Relaxed structures from a DFT study of an N vacancy near the interface of SiO2 on the polar faces of Al0.25Ga0.75N

They can include metastable forms and reference structures, such as a clean host or a free molecule. Learned potentials proposed many of the starting structures, and made any amorphous part.

A reaction's end (Al20Ga59H8N74O73Si33, charge +1), relaxed in r2SCAN:
267
Lattice="11.4786 0 0 -0.4415 11.4701 0 0.8757 -0.6175 24.9292" pbc="T T T"
H 6.05 8.477 -0.002
N 2.217 8.83 0.438
N 8.519 7.167 0.455
N 4.627 10.939 0.511
N 9.381 4.154 0.687
N 6.205 4.944 0.727
N 3.243 5.669 0.706
N 0.148 6.431 0.692
N 7.203 1.898 0.832
N 1.007 3.384 0.834
N 10.733 9.573 0.834
N 7.837 10.376 0.786
N 1.87 0.41 0.86
N 10.375 1.145 0.902
N 4.133 2.675 0.94
Ga 10.327 7.713 1.241
Ga 6.776 0.063 1.296
Ga 3.749 0.814 1.277
Ga 11.135 4.691 1.336
Ga 8.013 5.406 1.254
Ga 1.887 7.007 1.276
H 4.777 7.766 1.27
Ga 7.422 8.584 1.262
Ga 3.947 9.284 1.275
Al 1.014 10.074 1.302
Ga 8.997 2.382 1.394
Ga 2.752 3.927 1.415
Al 9.505 10.889 1.439
Al 0.584 1.654 1.462
Ga 5.904 3.172 1.481
Al 4.899 6.054 1.468
N 8.014 5.441 3.232
N 10.255 7.719 3.205
N 7.122 8.472 3.164
N 4.064 9.238 3.249
N 1.078 9.978 3.203
N 6.753 0.077 3.252
N 3.719 0.842 3.254
N 0.612 1.635 3.318
N 8.96 2.394 3.332
N 2.788 3.982 3.346
N 11.155 4.684 3.278
N 4.977 6.175 3.325
N 1.956 7.004 3.256
N 9.426 10.791 3.3
N 5.901 3.198 3.389
Al 5.389 7.975 3.846
Ga 1.941 0.325 3.88
Ga 10.31 1.121 3.938
Ga 4.111 2.642 3.935
Ga 9.378 4.198 3.923
Al 6.312 4.952 3.945
Al 3.223 5.725 3.94
Ga 0.142 6.471 3.886
Ga 8.495 7.208 3.883
Al 2.346 8.752 3.908
Ga 10.76 9.5 3.876
Ga 7.636 10.28 3.899
Ga 4.56 11.025 3.925
Ga 7.196 1.859 3.953
Ga 1.012 3.425 3.952
N 1.93 0.333 5.818
N 6.317 4.959 5.825
N 3.212 5.745 5.824
N 0.169 6.445 5.848
N 8.505 7.243 5.827
N 5.404 8.019 5.755
N 2.386 8.728 5.818
N 10.761 9.507 5.811
N 7.606 10.297 5.847
N 10.307 1.105 5.862
N 7.179 1.825 5.885
N 4.104 2.64 5.87
N 0.982 3.436 5.876
N 9.429 4.207 5.864
N 4.589 11.003 5.879
Al 1.91 6.974 6.439
Al 6.755 0.079 6.485
Ga 3.69 0.835 6.486
Ga 0.606 1.613 6.479
Ga 8.967 2.39 6.459
Ga 5.887 3.171 6.496
Ga 2.77 3.943 6.468
Al 11.17 4.688 6.46
Ga 8.07 5.456 6.522
Ga 4.999 6.238 6.507
Ga 10.287 7.738 6.464
Ga 7.159 8.499 6.498
Al 4.13 9.246 6.451
Ga 1.043 10.027 6.468
Ga 9.415 10.773 6.45
N 11.177 4.66 8.338
N 1.92 6.952 8.33
N 6.757 0.097 8.375
N 3.668 0.877 8.433
N 0.644 1.567 8.416
N 8.97 2.376 8.373
N 5.86 3.215 8.443
N 2.806 3.907 8.396
N 10.268 7.763 8.405
N 4.172 9.222 8.362
N 1.06 10.087 8.425
N 9.429 10.758 8.38
N 8.031 5.437 8.467
N 5.054 6.238 8.496
N 7.126 8.473 8.456
Ga 2.374 8.75 8.928
Ga 10.302 1.092 8.98
Ga 7.204 1.897 9.033
Al 4.112 2.665 8.954
Ga 1.025 3.381 9.044
Ga 9.411 4.156 9.025
Ga 3.267 5.676 9.042
Ga 0.11 6.456 8.953
Ga 7.653 10.273 9.012
Ga 4.558 11.033 9.034
Al 1.954 0.362 9.056
Al 6.316 4.941 9.138
Ga 8.508 7.233 9.113
Ga 10.769 9.53 9.083
Al 5.416 7.999 9.157
N 4.086 2.718 10.787
N 10.3 1.108 10.88
N 9.432 4.092 10.933
N 0.149 6.481 10.871
N 2.358 8.677 10.862
N 7.693 10.28 10.926
N 1.995 0.381 11.002
N 7.257 1.904 10.978
N 0.993 3.298 10.984
N 3.2 5.713 11.025
N 8.533 7.234 11.05
N 4.535 11.014 11.017
N 6.317 4.921 11.097
N 5.342 8.068 11.145
N 10.823 9.57 11.078
Al 1.87 6.943 11.206
Ga 6.794 0.103 11.534
Ga 3.81 0.992 11.524
Ga 11.198 4.661 11.524
Al 0.551 1.529 11.566
Al 9.023 2.358 11.566
Ga 5.823 3.072 11.586
Ga 1.176 10.045 11.574
Ga 9.431 10.823 11.555
Ga 2.747 3.881 11.664
Ga 8.163 5.397 11.672
Ga 7.215 8.53 11.697
Al 3.945 9.327 11.668
Ga 4.976 6.203 11.806
Ga 10.327 7.732 11.751
O 5.088 1.948 13.029
O 2.716 9.74 13.112
O 11.719 0.933 13.178
H 2.796 3.773 13.181
O 6.949 -0.08 13.303
O 9.317 2.117 13.256
O 11.414 5.123 13.26
H 10.536 7.849 13.264
O 8.718 5.244 13.379
O 7.527 8.899 13.465
O 5.003 6.015 13.63
O 9.094 11.02 13.736
Si 10.305 1.066 13.965
Si 7.508 10.393 14.053
Si 10.109 5.219 14.191
Si 5.227 2.247 14.643
O 3.292 7.679 14.623
Si 3.037 9.265 14.684
O 6.409 3.386 14.762
O 4.428 10.018 14.939
Si 4.16 6.341 14.968
O 3.748 2.696 15.119
O 10.178 3.98 15.222
O 10.128 6.533 15.175
O 3.018 5.214 15.257
O 10.644 1.438 15.499
O 5.624 1.001 15.579
O 6.945 10.468 15.581
O 1.177 3.218 15.688
Si 2.715 3.722 15.816
O 1.908 9.549 15.804
O 7.785 5.562 15.893
Si 5.396 10.903 15.883
Si 11.09 2.933 16.014
Si 7.152 4.046 16.059
O 5.072 6.57 16.332
Si 8.977 6.646 16.286
O 8.662 8.244 16.515
O 10.946 9.646 16.648
O 8.159 2.977 16.739
O 5.954 4.251 17.137
Si 0.999 9.389 17.149
Si 9.497 9.37 17.347
O 3.033 3.727 17.38
O 4.907 10.561 17.381
O 10.647 3.038 17.581
O 8.639 10.72 17.641
Si 5.621 5.748 17.657
O 9.499 6.16 17.744
O 1.123 7.928 17.888
Si 9.092 2.939 18.077
O 1.478 10.523 18.23
O 6.949 6.262 18.494
Si 3.166 4.58 18.722
O 4.421 5.61 18.723
O 9.904 8.876 18.844
O 8.906 1.564 18.888
O 1.859 5.515 18.906
Si 8.459 5.755 18.919
Si 4.962 10.991 18.94
Si 8.503 0.013 18.973
O 8.601 4.143 19.066
O 6.932 -0.099 19.198
O 4.524 0.871 19.175
Si 1.433 7.037 19.228
Si 1.715 -0.399 19.755
O 3.399 3.421 19.811
O 4.485 9.699 19.831
O 2.119 1.149 19.98
O 2.654 7.762 20.005
Si 3.59 1.847 20.091
O 11.633 6.851 20.226
Si 9.99 9.814 20.173
O 11.217 10.853 20.164
O 8.95 6.464 20.291
O 8.69 10.749 20.282
Si 3.286 9.062 20.721
O 2.159 10.217 20.81
Si 10.256 7.1 21.01
O 10.114 8.686 21.307
O 4.295 1.923 21.547
O 5.796 -0.2 22.041
O 3.61 8.589 22.276
O 10.231 6.431 22.535
Si 5.244 1.19 22.596
O 6.276 8.662 22.636
O 5.388 4.318 23.151
O 2.851 5.062 23.23
O 7.541 6.262 23.232
O 11.551 4.235 23.327
O 1.384 7.419 23.28
O 10.191 1.923 23.372
O 6.422 1.999 23.372
O 8.808 4.128 23.396
Ga 6.038 10.305 23.379
O 1.583 0.953 23.5
Si 6.395 7.374 23.501
O 8.848 8.333 23.533
Si 2.591 8.423 23.545
O 10.376 10.398 23.527
O 7.758 10.873 23.538
Si 9.082 6.74 23.622
O 1.97 9.923 23.629
Ga 7.024 3.766 23.686
Ga 1.173 5.633 23.65
O 4.166 0.634 23.758
Ga 11.314 0.628 23.848
Si 10.23 3.463 23.801
O 4.966 6.727 23.825
Si 4.291 5.208 23.854
Si 8.927 9.881 23.935
Si 2.722 -0.02 24.031
H 8.049 1.273 24.735
H 1.891 2.727 24.739
H 11.567 9.035 24.74
H 5.107 2.116 24.857

A reaction's end (Al20Ga59H8N74O73Si33, charge +1), relaxed in HSE06:
267
Lattice="11.4786 0 0 -0.4415 11.4701 0 0.8757 -0.6175 24.9292" pbc="T T T"
H 5.17 7.147 0.214
N 2.364 8.815 0.443
N 8.393 7.214 0.47
N 9.383 4.176 0.668
N 6.25 4.803 0.715
N 3.209 5.667 0.664
N 0.138 6.445 0.681
N 4.618 11.17 0.65
N 0.991 3.378 0.838
N 10.761 9.562 0.828
N 7.823 10.378 0.843
N 1.875 0.412 0.863
N 10.373 1.144 0.913
N 7.243 1.89 0.864
N 4.114 2.712 0.948
Ga 8.005 5.411 1.246
Ga 10.286 7.715 1.225
H 5.678 8.621 1.208
Ga 4.085 9.436 1.229
Ga 11.132 4.701 1.336
Al 4.928 5.897 1.346
Ga 1.902 7.028 1.262
Al 1.064 10.056 1.265
Ga 6.813 0.099 1.395
Ga 3.709 0.889 1.355
Ga 9.02 2.405 1.401
Ga 2.723 3.937 1.429
Ga 7.33 8.62 1.406
Al 9.517 10.88 1.442
Al 0.581 1.646 1.459
Ga 5.911 3.105 1.509
N 8.033 5.458 3.227
N 5.002 6.221 3.197
N 1.97 7.016 3.235
N 10.275 7.723 3.196
N 4.104 9.238 3.213
N 1.107 9.984 3.183
N 6.786 0.091 3.325
N 3.721 0.866 3.306
N 0.629 1.648 3.317
N 8.976 2.411 3.341
N 11.166 4.695 3.274
N 7.203 8.498 3.315
N 9.456 10.803 3.309
N 5.906 3.203 3.409
N 2.803 4.004 3.35
Al 5.434 7.998 3.841
Ga 1.944 0.328 3.887
Ga 10.329 1.133 3.937
Ga 9.391 4.213 3.925
Al 6.327 4.975 3.911
Al 3.25 5.757 3.901
Ga 0.163 6.483 3.873
Ga 8.534 7.214 3.919
Al 2.381 8.762 3.878
Ga 10.789 9.504 3.862
Ga 4.578 11.034 3.936
Ga 7.219 1.881 3.985
Ga 4.117 2.664 3.963
Ga 1.022 3.44 3.951
Ga 7.683 10.296 3.96
N 1.939 0.342 5.822
N 6.325 4.982 5.798
N 3.24 5.763 5.792
N 0.19 6.456 5.837
N 5.418 8.025 5.751
N 2.408 8.742 5.797
N 10.781 9.514 5.803
N 10.323 1.118 5.863
N 7.195 1.847 5.907
N 4.115 2.657 5.888
N 0.997 3.449 5.872
N 9.443 4.219 5.864
N 8.534 7.245 5.856
N 7.632 10.319 5.894
N 4.603 11.013 5.886
Al 1.932 6.987 6.417
Al 4.148 9.254 6.444
Al 6.769 0.095 6.497
Ga 3.699 0.845 6.485
Ga 0.62 1.627 6.478
Ga 8.988 2.402 6.464
Ga 5.898 3.196 6.492
Ga 2.781 3.967 6.458
Al 11.185 4.702 6.453
Ga 8.082 5.465 6.52
Ga 5.015 6.254 6.499
Ga 10.313 7.748 6.468
Ga 7.178 8.507 6.495
Ga 1.061 10.034 6.458
Ga 9.445 10.786 6.461
N 11.188 4.672 8.331
N 1.937 6.964 8.312
N 6.765 0.112 8.383
N 3.677 0.888 8.43
N 0.656 1.581 8.413
N 8.984 2.387 8.375
N 5.87 3.234 8.437
N 2.815 3.925 8.385
N 10.286 7.775 8.405
N 4.186 9.233 8.353
N 1.074 10.096 8.415
N 9.45 10.769 8.386
N 8.039 5.444 8.463
N 5.066 6.25 8.484
N 7.139 8.483 8.453
Al 4.121 2.681 8.939
Ga 0.127 6.465 8.939
Ga 2.389 8.761 8.913
Al 1.962 0.371 9.049
Ga 10.316 1.104 8.977
Ga 7.213 1.915 9.025
Ga 1.037 3.395 9.036
Ga 9.422 4.168 9.019
Ga 3.281 5.69 9.03
Ga 7.666 10.285 8.999
Ga 4.565 11.043 9.025
Al 6.324 4.955 9.137
Ga 8.521 7.241 9.101
Al 5.428 8.011 9.147
Ga 10.788 9.54 9.084
N 4.092 2.729 10.772
N 2.367 8.689 10.843
N 10.307 1.118 10.874
N 9.439 4.107 10.924
N 0.164 6.489 10.858
N 7.703 10.293 10.911
N 1.999 0.389 10.995
N 7.259 1.918 10.969
N 0.998 3.312 10.975
N 3.21 5.727 11.007
N 8.542 7.243 11.036
N 4.535 11.024 11.009
N 6.319 4.934 11.093
N 5.349 8.08 11.134
N 10.837 9.582 11.076
Al 1.882 6.956 11.178
Ga 6.801 0.113 11.51
Ga 3.808 1.003 11.497
Al 9.029 2.371 11.548
Ga 11.203 4.674 11.52
Ga 9.441 10.833 11.544
Al 0.556 1.541 11.551
Ga 5.824 3.084 11.575
Ga 2.754 3.895 11.644
Al 3.948 9.334 11.648
Ga 1.187 10.051 11.576
Ga 8.167 5.409 11.661
Ga 10.338 7.74 11.735
Ga 7.226 8.543 11.672
Ga 4.978 6.218 11.797
O 5.069 1.989 13.027
O 2.673 9.724 13.101
O 11.723 0.95 13.165
O 9.323 2.136 13.236
H 2.809 3.788 13.168
O 6.946 -0.073 13.277
O 11.387 5.147 13.253
H 10.545 7.848 13.254
O 8.7 5.252 13.373
O 7.545 8.917 13.435
O 4.978 6.047 13.622
O 9.094 11.042 13.703
Si 10.307 1.085 13.942
Si 7.513 10.408 14.017
Si 10.087 5.233 14.186
Si 5.203 2.267 14.64
O 3.268 7.686 14.634
Si 3.005 9.266 14.678
O 6.376 3.408 14.777
O 4.394 10.035 14.892
Si 4.138 6.349 14.962
O 3.733 2.704 15.153
O 10.17 3.997 15.217
O 3.005 5.215 15.241
O 10.092 6.544 15.173
O 5.613 1.003 15.544
O 10.634 1.453 15.477
O 6.936 10.471 15.537
O 1.16 3.224 15.686
Si 2.69 3.738 15.824
O 1.893 9.535 15.823
Si 5.388 10.904 15.822
O 7.75 5.581 15.895
Si 11.073 2.943 16.004
Si 7.12 4.067 16.066
O 5.043 6.57 16.331
Si 8.946 6.656 16.286
O 8.64 8.252 16.527
O 8.138 3.007 16.734
O 10.928 9.631 16.652
O 5.928 4.263 17.151
Si 0.975 9.37 17.163
Si 9.477 9.377 17.35
O 4.924 10.538 17.318
O 2.964 3.783 17.396
O 10.623 3.042 17.569
O 8.616 10.728 17.629
Si 5.588 5.758 17.66
O 9.462 6.167 17.742
O 1.087 7.914 17.92
Si 9.07 2.958 18.067
O 1.439 10.508 18.242
O 6.915 6.269 18.497
O 4.387 5.631 18.726
Si 3.138 4.597 18.753
Si 8.473 0.031 18.949
O 8.87 1.58 18.864
Si 8.426 5.764 18.917
O 9.884 8.908 18.852
Si 4.943 10.997 18.859
O 4.49 0.872 19.04
O 1.835 5.523 19.014
O 8.583 4.154 19.065
O 6.901 -0.089 19.175
Si 1.386 7.051 19.284
Si 1.693 -0.386 19.755
O 3.428 3.412 19.807
O 4.45 9.724 19.761
O 2.122 1.16 19.945
Si 3.609 1.825 20.025
O 2.605 7.804 20.033
Si 9.959 9.845 20.177
O 11.203 10.863 20.191
O 8.903 6.484 20.283
O 11.578 6.888 20.285
O 8.667 10.79 20.263
Si 3.278 9.108 20.696
O 2.155 10.26 20.816
Si 10.177 7.133 21.041
O 10.031 8.721 21.318
O 4.402 1.804 21.435
O 5.748 -0.401 22.149
O 3.697 8.672 22.223
Si 5.246 1.064 22.562
O 10.069 6.508 22.576
O 11.417 4.311 23.245
O 7.364 6.283 23.213
O 1.635 7.268 23.242
O 6.455 1.837 23.321
O 5.352 4.113 23.293
O 2.67 4.532 23.33
O 4.523 6.46 23.272
O 10.193 1.918 23.389
O 8.741 4.082 23.363
O 1.546 0.837 23.483
Si 2.756 8.357 23.527
O 8.61 8.371 23.54
Si 8.892 6.801 23.64
Ga 5.981 10.345 23.637
O 10.316 10.354 23.599
O 7.709 10.872 23.564
O 4.116 0.658 23.721
Ga 7.025 3.574 23.7
Ga 1.177 5.544 23.654
Si 5.986 6.981 23.674
O 2.047 9.828 23.7
Si 10.181 3.467 23.779
Si 4.115 4.944 23.79
Ga 11.281 0.592 23.861
O 5.914 8.527 23.864
Si 2.721 -0.074 24.03
Si 8.853 9.875 24
H 1.907 2.751 24.744
H 11.577 9.048 24.739
H 8.074 1.218 24.771
H 5.057 2.101 24.862

A reaction's end (Al20Ga59H8N74O73Si33, charge +1), relaxed in HSE06:
267
Lattice="11.4786 0 0 -0.4415 11.4701 0 0.8757 -0.6175 24.9292" pbc="T T T"
H 5.169 7.148 0.215
N 2.364 8.816 0.443
N 8.392 7.216 0.471
N 9.382 4.178 0.669
N 6.25 4.805 0.716
N 3.209 5.668 0.665
N 0.137 6.447 0.682
N 4.617 11.172 0.651
N 0.991 3.38 0.838
N 10.76 9.564 0.828
N 7.822 10.38 0.844
N 1.875 0.414 0.863
N 10.373 1.146 0.914
N 7.242 1.892 0.864
N 4.113 2.714 0.948
Ga 8.005 5.412 1.247
Ga 10.285 7.717 1.225
H 5.678 8.623 1.209
Ga 4.084 9.437 1.229
Ga 11.131 4.703 1.337
Al 4.927 5.899 1.347
Ga 1.902 7.029 1.262
Al 1.063 10.059 1.266
Ga 6.812 0.101 1.395
Ga 3.709 0.891 1.356
Ga 9.02 2.407 1.402
Ga 2.722 3.938 1.43
Ga 7.329 8.622 1.407
Al 9.516 10.882 1.443
Al 0.581 1.649 1.459
Ga 5.91 3.107 1.51
N 8.032 5.46 3.228
N 5.002 6.222 3.198
N 1.969 7.018 3.236
N 10.274 7.725 3.196
N 4.104 9.24 3.213
N 1.106 9.986 3.183
N 6.785 0.093 3.325
N 3.72 0.868 3.306
N 0.628 1.65 3.317
N 8.976 2.413 3.342
N 11.165 4.697 3.275
N 7.202 8.499 3.316
N 9.456 10.805 3.309
N 5.906 3.205 3.409
N 2.802 4.006 3.351
Al 5.433 8 3.841
Ga 1.943 0.33 3.887
Ga 10.328 1.135 3.937
Ga 9.39 4.215 3.925
Al 6.327 4.977 3.912
Al 3.249 5.758 3.902
Ga 0.162 6.485 3.874
Ga 8.533 7.216 3.92
Al 2.381 8.764 3.879
Ga 10.788 9.505 3.862
Ga 4.577 11.036 3.936
Ga 7.219 1.883 3.985
Ga 4.116 2.666 3.964
Ga 1.021 3.442 3.951
Ga 7.682 10.298 3.961
N 1.938 0.344 5.822
N 6.324 4.984 5.799
N 3.239 5.764 5.793
N 0.19 6.458 5.838
N 5.418 8.027 5.752
N 2.407 8.744 5.797
N 10.78 9.516 5.804
N 10.322 1.12 5.863
N 7.194 1.849 5.908
N 4.114 2.659 5.889
N 0.996 3.451 5.873
N 9.442 4.221 5.864
N 8.534 7.246 5.856
N 7.632 10.32 5.895
N 4.602 11.015 5.886
Al 1.932 6.989 6.417
Al 4.147 9.256 6.445
Al 6.768 0.097 6.497
Ga 3.698 0.847 6.485
Ga 0.62 1.629 6.478
Ga 8.987 2.404 6.464
Ga 5.898 3.198 6.493
Ga 2.78 3.969 6.458
Al 11.184 4.704 6.454
Ga 8.081 5.466 6.521
Ga 5.014 6.256 6.5
Ga 10.312 7.75 6.468
Ga 7.178 8.509 6.496
Ga 1.06 10.036 6.459
Ga 9.445 10.788 6.461
N 11.187 4.673 8.332
N 1.936 6.966 8.312
N 6.764 0.114 8.383
N 3.677 0.89 8.43
N 0.656 1.583 8.413
N 8.983 2.389 8.375
N 5.869 3.235 8.438
N 2.814 3.927 8.385
N 10.285 7.776 8.406
N 4.185 9.234 8.354
N 1.074 10.097 8.416
N 9.449 10.771 8.387
N 8.038 5.446 8.464
N 5.065 6.251 8.485
N 7.138 8.485 8.453
Al 4.12 2.683 8.94
Ga 0.126 6.467 8.94
Ga 2.388 8.763 8.913
Al 1.962 0.373 9.05
Ga 10.316 1.106 8.977
Ga 7.212 1.916 9.025
Ga 1.036 3.396 9.036
Ga 9.421 4.17 9.019
Ga 3.281 5.691 9.03
Ga 7.666 10.287 8.999
Ga 4.564 11.044 9.026
Al 6.324 4.957 9.137
Ga 8.52 7.243 9.101
Al 5.428 8.012 9.148
Ga 10.787 9.542 9.084
N 4.092 2.73 10.773
N 2.366 8.691 10.844
N 10.306 1.12 10.874
N 9.439 4.109 10.924
N 0.164 6.491 10.858
N 7.702 10.295 10.911
N 1.999 0.39 10.995
N 7.258 1.919 10.969
N 0.997 3.314 10.976
N 3.209 5.728 11.008
N 8.541 7.244 11.037
N 4.535 11.025 11.009
N 6.319 4.935 11.093
N 5.349 8.081 11.135
N 10.836 9.583 11.076
Al 1.882 6.958 11.179
Ga 6.8 0.114 11.511
Ga 3.809 1.005 11.498
Al 9.028 2.373 11.548
Ga 11.202 4.675 11.52
Ga 9.44 10.835 11.544
Al 0.555 1.543 11.552
Ga 5.824 3.085 11.576
Ga 2.753 3.896 11.645
Ga 1.185 10.053 11.574
Ga 8.166 5.41 11.661
Ga 10.337 7.741 11.735
Ga 7.225 8.544 11.672
Al 3.947 9.336 11.651
Ga 4.978 6.22 11.797
O 5.069 1.989 13.027
O 2.678 9.723 13.103
O 11.722 0.952 13.165
O 9.323 2.137 13.236
H 2.81 3.789 13.168
O 6.945 -0.072 13.277
O 11.385 5.148 13.253
H 10.547 7.847 13.254
O 8.698 5.251 13.374
O 7.545 8.918 13.435
O 4.978 6.047 13.622
O 9.094 11.044 13.702
Si 10.307 1.086 13.941
Si 7.513 10.409 14.017
Si 10.085 5.234 14.186
Si 5.202 2.266 14.641
O 3.266 7.684 14.637
Si 3.007 9.265 14.681
O 6.377 3.406 14.779
O 4.398 10.03 14.897
Si 4.139 6.349 14.963
O 3.733 2.703 15.155
O 10.169 3.998 15.217
O 3.006 5.213 15.242
O 10.091 6.545 15.173
O 5.611 1.001 15.544
O 10.634 1.453 15.477
O 6.939 10.473 15.538
O 1.159 3.224 15.685
Si 2.69 3.737 15.825
O 1.894 9.536 15.824
Si 5.391 10.903 15.824
O 7.75 5.579 15.897
Si 11.073 2.944 16.004
Si 7.12 4.066 16.068
O 5.044 6.568 16.332
Si 8.946 6.655 16.287
O 8.64 8.251 16.53
O 8.138 3.006 16.737
O 10.928 9.632 16.654
O 5.928 4.261 17.152
Si 0.975 9.37 17.165
O 4.93 10.539 17.321
O 2.962 3.782 17.397
Si 9.477 9.377 17.352
O 10.624 3.043 17.569
O 8.615 10.727 17.632
Si 5.589 5.757 17.661
O 9.463 6.166 17.743
O 1.087 7.915 17.922
Si 9.071 2.957 18.069
O 1.438 10.509 18.244
O 6.915 6.267 18.499
O 4.388 5.63 18.727
Si 3.137 4.597 18.754
O 8.873 1.58 18.866
Si 8.427 5.763 18.918
O 9.885 8.908 18.854
Si 4.944 10.998 18.862
Si 8.474 0.031 18.952
O 4.489 0.872 19.04
O 1.835 5.523 19.015
O 8.584 4.154 19.066
O 6.902 -0.085 19.181
Si 1.387 7.051 19.286
Si 1.693 -0.386 19.757
O 3.427 3.412 19.808
O 4.451 9.726 19.763
O 2.122 1.16 19.949
Si 3.61 1.826 20.026
O 2.607 7.803 20.034
Si 9.959 9.846 20.18
O 11.203 10.864 20.194
O 8.904 6.484 20.284
O 11.58 6.889 20.288
O 8.667 10.789 20.266
Si 3.279 9.109 20.697
O 2.154 10.259 20.817
Si 10.178 7.133 21.042
O 10.032 8.721 21.32
O 4.406 1.805 21.433
O 5.747 -0.4 22.151
O 3.697 8.673 22.225
Si 5.247 1.066 22.563
O 10.069 6.509 22.578
O 11.417 4.312 23.247
O 7.364 6.285 23.214
O 1.634 7.27 23.244
O 6.457 1.838 23.323
O 5.35 4.112 23.295
O 2.669 4.534 23.332
O 4.524 6.46 23.273
O 10.192 1.92 23.39
O 8.74 4.083 23.364
O 1.546 0.839 23.482
Si 2.755 8.359 23.529
O 8.61 8.373 23.54
Si 8.892 6.803 23.641
Ga 5.981 10.347 23.639
O 10.316 10.355 23.6
O 7.709 10.874 23.565
O 4.114 0.661 23.72
Ga 7.025 3.575 23.701
Ga 1.177 5.546 23.655
Si 5.986 6.983 23.675
O 2.047 9.83 23.7
Si 10.181 3.469 23.78
Si 4.115 4.945 23.791
Ga 11.28 0.594 23.861
O 5.913 8.529 23.867
Si 2.72 -0.071 24.03
Si 8.852 9.876 24
H 1.906 2.754 24.744
H 11.577 9.051 24.739
H 8.073 1.219 24.771
H 5.056 2.104 24.863
